First-principles data

[MACE-MPA-0 (machine-learned potential)] Co9NbTaTi (P4mm, No. 99), ε_biax = +1.6% in the (100) plane, all other strains zero: E(ε) − E(0) = 8.809 meV per atom, average in-plane normal stress (+ tensile, − compressive) = 7.106 GPa
[rigid-ion Morse (force field)] ZnMg3O4 (Pmmm, No. 47), shear strain of +2.25% between the [001] and [100] directions: E(ε) − E(0) = 1.425 meV per atom, σ_shear = 2.161 GPa
[PBEsol] Bi4O4TeSe (Cmmm, No. 65), -1% [010] uniaxial strain: E(ε) − E(0) = 0.661 meV per atom, σ (uniaxial, tension positive) = -0.937 GPa
[PBE+D3(BJ)] CuAlCl4 (cuprous aluminum tetrachloride) (P-42c, No. 112), +1% [001] uniaxial strain: E(ε) − E(0) = 0.100 meV per atom, σ (uniaxial, tension positive) = 0.157 GPa